At the RPBE//rev-vdW-DF2 level, Al(CH3) adsorbed on Al/Ir-terminated IrAl(110) precovered with 9.8 Al per nm² (1.02 nm² cell) (remark: the same calculation in rev-vdW-DF2 missed its lab check on clean surfaces; an adsorbed state may be short-lived; the search may have missed a lower arrangement of the layer) shows a formation energy w.r.t. Al(s) + CH4(g) + H2(g) of 0.03 eV and a change in adsorption energy relative to the clean surface (positive = weaker binding) of 1.02 eV. At the HISS level, an interstitial H atom close to the interface of HfO2/SiO2 with Si0.75Ge0.25(001) pseudomorphically strained to Si (1.3 Å into the amorphous SiO2 from interface 1, the upper (001) face of Si0.75Ge0.25 against SiO2, bonded to 1 Si at charge +1, bonded to 1 Si at charge -1, Fermi level at the VBM of Si0.75Ge0.25, against H2 molecules) (remark: one site in one model; its rebonding leaves an atom further out short of a bond; not checked against measurements) shows an E^f (q = 0) of 1.21 eV. At the optB88-vdW//rev-vdW-DF2 level, CH3N(CH)CHC(CH2)O adsorbed on Ni/Si-terminated NiSi(010) (axes b < a < c) (remark: the same calculation in rev-vdW-DF2 missed its lab check) shows a formation energy w.r.t. CH4(g) + NH3(g) + H2O(g) + H2(g) of 4.16 eV. According to HISS, interstitial H near the interfaces of Hf0.5Zr0.5O2 over SiO2 on Si(001) (0.7 Å into the amorphous SiO2 from interface 1, the upper (001) face of Si against SiO2, bonded to 2 Si at charge +1, bonded to 1 Si at charge -1, Fermi level at the VBM of Si, against H2 molecules) (remark: one site in one model; not converged with the cell's size; its depth differs with its charge; not checked against measurements) has an E^f (q = -1) of 2.28 eV. According to HSE06 hybrid DFT, Si interstitial near the SiO2/Si3N4 interface (2.4 Å into the amorphous Si3N4 from interface 1, bonded to 2 N + 1 O + 1 Si at charge +2, bonded to 2 N + 1 Si at charge -2, Fermi level at the VBM of amorphous Si3N4, against Si) (remark: one site in one model; the defect moves or rebonds away from this site; not checked against measurements) has an E^f (q = 0) of 1.73 eV. At the HSE06 (relaxed in HSE06) level, chlorine incorporated in place of oxygen in an amorphous oxide of In, Ga and Zn in the atomic ratio 4:2:3 (O site, originally CN = 3 with r(O–In) = 2.10, 2.11, 2.18 Å, EC − EF = 0, w.r.t. ½Cl2 and ½O2) (remark: a learned potential made the glass; not checked against measurements; one site in one model; may include the glass's own relaxation) shows a defect formation energy E^f[X^q] for q = -1 of 2.63 eV. At the HISS level, interstitial H near the interfaces of HfO2 over SiO2 on Si(110) (0.6 Å into the Si from interface 1, the upper (110) face of Si against SiO2, bonded to 1 Si at charge +1, bonded to 1 Si at charge -1, Fermi level at the VBM of Si, against H2 molecules) (remark: one site in one model; its depth differs with its charge; not checked against measurements) shows an E^f (q = -1) of 2.47 eV. According to r2SCAN meta-GGA, H_i near the Al2O3/In0.5Ga0.5As(110) interface (0.2 Å into the amorphous Al2O3 from interface 2, the lower (110) face of In0.5Ga0.5As against Al2O3, bonded to 1 As at charge +1, bonded to 1 Al + 1 Ga at charge -1, Fermi level at the VBM of In0.5Ga0.5As, against H2 molecules) (remark: one site in one model; includes a wider rearrangement of the stack; not checked against measurements) has an E^f (q = -1) of 0.59 eV. According to HISS, interstitial hydrogen near the SiO2-on-Si0.75Ge0.25(110) interface, Si0.75Ge0.25 strained to Si (9.4 Å into the Si0.75Ge0.25 from interface 2, bonded to 1 Ge + 1 Si at charge +1, bonded to 1 Si at charge -1, Fermi level at the VBM of Si0.75Ge0.25, against H2 molecules) (remark: one site in one model; includes a wider rearrangement of the stack; not checked against measurements) has an E^f (q = +1) of 0.97 eV and an E^f (q = 0) of 1.91 eV. According to RPBE//rev-vdW-DF2, Al(C2H5)I adsorbate on Al/Cu-terminated η2-CuAl(001) slab (axes b < c < a) (remark: the same calculation in rev-vdW-DF2 missed its lab check) has a formation energy relative to Al(s), CH4(g), HI(g) and H2(g) of 0.04 eV. According to DD-PBE0, an interstitial O2 molecule in 2:1:1 amorphous In-Ga-Zn oxide (ratio In:Ga:Zn) (located by a void, where at net charge 0 it sits as triplet molecular O2, one end forming a 2.56 Å In–O bond and the other O free of metal bonds, electron chemical potential at the CBM, referred to gaseous O2) (remark: a learned potential made the glass; not checked against measurements, and a related check on crystals missed; without dispersion; one site in one model) has a defect formation energy E^f[X^q] for q = 0 of 1.09 eV, a defect formation energy E^f[X^q] for q = -1 of -0.08 eV and a defect formation energy E^f[X^q] for q = -2 of -0.93 eV. According to RPBE//rev-vdW-DF2, the OCCHCO adsorbate on Rh(100) (remark: the same calculation in rev-vdW-DF2 missed its lab check) has a reaction energy to form it from the gases H2O, CH4 and H2 of 5.27 eV.